DFT results

VTaO4 (Cmc21) was studied in PET-OMat-S (machine-learned potential), where its frequency of the lowest Γ-point optical mode (negative values denote imaginary frequencies) equals -68.27 1/cm.
SnGeO2Te2 (Cmmm) was studied in SevenNet-0 (machine-learned potential), where its frequency of the lowest Γ-point optical mode (negative values denote imaginary frequencies) equals -156.8 1/cm.